r2SCAN+rVV10 gives SrPb5S6 (C2/m, No. 12) a valence-band hole effective mass at an angle of 3° to c of 0.26 m_0, an effective hole mass along a direction tilted 3° from the normal to the b–c plane of 0.41 m_0 and a hole mass along the b-axis of 0.48 m_0.
r²SCAN gives RaGe6N8 (Imm2, No. 44) an effective hole mass parallel to a of 0.78 m_0, a hole mass along the b-axis of 4.6 m_0 and a m_h* along c of 6.1 m_0.
r²SCAN predicts that RbPuSbO6 (Imma, No. 74) has a hole mass along the b-axis of 2.9 m_0, a m_h* along c of 15 m_0 and an effective hole mass parallel to a of 29 m_0.
r²SCAN predicts that MoMn2P12 (C2/c, No. 15) has a hole mass along the b-axis of 1.8 m_0, an effective mass of holes at 22° to the a-axis of 7.8 m_0 and a hole effective mass at 22° from the normal to the ab plane of 11 m_0.
r2SCAN+U predicts that K3Sc3MoO8 (C2/m, No. 12) has an effective mass of holes at 3° to the a-axis of 28 m_0 and a hole mass along the b-axis of 32 m_0.
r2SCAN+rVV10 predicts that La4N2Te2Se (C2/m, No. 12) has an effective hole mass along a direction tilted 3° from the normal to the b–c plane of 0.32 m_0, a valence-band hole effective mass at an angle of 3° to c of 0.83 m_0 and a hole mass along the b-axis of 4.6 m_0.
r2SCAN+rVV10 gives C12H13NO4S (P-1) an effective mass of holes at an angle of 2° to [110] of 2.4 m_0 and an effective mass of holes at an angle of 21° to [1−10] of 9.3 m_0.
r²SCAN gives BaEr4Si5O17 (P21/m, No. 11) an effective mass of holes at an angle of 12° to [10−1] of 11 m_0, a hole effective mass along [101] of 18 m_0 and a hole mass along the b-axis of 20 m_0.
r²SCAN gives Na2AgF4 (P21/c, No. 14) an effective mass of holes at an angle of 29° to [101] of 9.3 m_0.
r2SCAN+rVV10 predicts that Sr2MgBiSb (Cmc21, No. 36) has an effective hole mass parallel to a of 0.56 m_0, a m_h* along c of 0.64 m_0 and a hole mass along the b-axis of 0.78 m_0.
r2SCAN+rVV10 gives C18H48Ge5 (R3, No. 146) an ab-plane hole mass of 14 m_0 and a m_h* along c of 11 m_0.
r2SCAN+rVV10 gives Rb2SnIBr5 (I4mm, No. 107) an ab-plane hole mass of 2.0 m_0 and a m_h* along c of 0.74 m_0.
r2SCAN+rVV10 predicts that C20H15NS (P21, No. 4) has an effective mass of holes at an angle of 12° to [101] of 4.0 m_0, a hole mass along the b-axis of 12 m_0 and an effective mass of holes at 24° to the a-axis of 28 m_0.
r2SCAN+U gives Ce2AcUO8 (Pmmm) a hole mass along the b-axis of 11 m_0 and an effective hole mass parallel to a of 20 m_0.
r²SCAN predicts that Nb2SeSBr2 (Imm2, No. 44) has a hole mass along the b-axis of 4.2 m_0, an effective hole mass parallel to a of 4.9 m_0 and a m_h* along c of 9.3 m_0.
r2SCAN+U+rVV10 gives Rb3VCl6 (C2/c, No. 15) a m_h* along c of 11 m_0.
r²SCAN predicts that NdZnAsO (P4/nmm) has an ab-plane hole mass of 0.31 m_0 and a m_h* along c of 2.1 m_0.
r²SCAN gives CdPtF6 (P-31c, No. 163) an ab-plane hole mass of 21 m_0 and a m_h* along c of 3.8 m_0.
r2SCAN+rVV10 gives C15H14BrN (Cc, No. 9) a hole mass along the b-axis of 1.6 m_0, an effective mass of holes at 24° to the a-axis of 6.1 m_0 and an effective mass of holes at an angle of 2° to [101] of 16 m_0.
r²SCAN predicts that Ag2CuMgCl6 (P1, No. 1) has an effective mass of holes at an angle of 13° to [1−1−1] of 6.8 m_0, a hole effective mass at 26° from the normal to the ab plane of 9.4 m_0 and an effective mass of holes at an angle of 26° to [110] of 17 m_0.
r2SCAN+rVV10 predicts that Rb2TcCl5F (I4mm) has an ab-plane hole mass of 4.0 m_0 and a m_h* along c of 2.3 m_0.
r²SCAN predicts that NaLi3Np2Se6 (C2/m, No. 12) has a m_h* along c of 1.0 m_0, a hole mass along the b-axis of 1.6 m_0 and a m_h* (⊥ bc plane) of 15 m_0.
r2SCAN+rVV10 predicts that Ag2InGaTe4 (I-42m, No. 121) has an ab-plane hole mass of 0.42 m_0 and a m_h* along c of 0.50 m_0.
r2SCAN+rVV10 gives C10H16Li4N2O10 (P-1, No. 2) a hole effective mass at 4° from the normal to the ac plane of 9.9 m_0, an effective mass of holes at 15° to the a-axis of 19 m_0 and a valence-band hole effective mass at an angle of 12° to c of 32 m_0.